First-principles data

Formula, Space group, Case, Functional, Remark, Result, experiment
Hf3SnGe2Si2O16, C2, -, PBE0@PBE, -, calculated Eg 5.70 eV, -
hexagonal WC, P-6m2, "(11-20) surface, 8.8 Å film", PBE, -, average distance from each atom to its closest neighbor 2.139 Å; separation of the film's two opposite outermost atomic planes 7.099 Å; separation of the closest pair of atoms 2.045 Å, -
Sc3In5BAl3N12, P31m, -, PET-OMat-S (machine-learned potential), -, heat of formation -0.72 eV/atom, -
MgCdSSe, P3m1, -, r²SCAN, doubtful: it includes the strain energy of another functional's geometry, heat of formation -1.16 eV/atom, -
InGa5P3As3, Pm, -, PW91, -, cell volume per atom 23.3 Å3/atom, -
HfSeTe, P3m1, "two-dimensional (2D) nanosheet, 3-layer", vdW-DF-C09, doubtful, workfunction 4.97 eV, -
cubic perovskite potassium trifluorozincate, -, -, PBE, -, mean high-frequency relative permittivity 2.352; directionally averaged long-wavelength refractive index 1.534; birefringence n∥ − n⊥ relative to the optic axis 0.000, "electronic permittivity = 2.34 (cubic perovskite), refractive index = 1.53 (at 589 nm)"
Ba3Al2Si2, Immm, "(010) surface plane, 12.8 Å thick film", PBE, -, workfunction 3.09 eV, -
TaCl2I2, Immm, "neutral interstitial copper, supercell size: 30 atoms", r2SCAN+D3(BJ), -, maximum displacement of a host atom from its unrelaxed position 0.164 Å, -
tin(IV) selenide (SnSe2), -, two-dimensional (2D) nanosheet, PBE, -, electron affinity χ 5.09 eV, -
Ta2O5, Cmmm, "(010) surface, 13.1 Å film", optB88-vdW, -, VBM depth below vacuum 5.69 eV, -
SnPtS4, P2/m, -, rev-vdW-DF2, -, calculated Eg 0.64 eV, -